Within r²SCAN+rVV10//rev-vdW-DF2, Al(CH3)Cl2 on θ-CuAl2(101), Al/Cu termination (remark: the same calculation in rev-vdW-DF2 missed its lab check on binding energies) is found to have a harmonic free energy of adsorption at 10 Pa (200 °C) of -0.34 eV, a harmonic free energy of adsorption at 10 Pa (300 °C) of -0.09 eV and a harmonic free energy of adsorption at 10 Pa (400 °C) of 0.17 eV.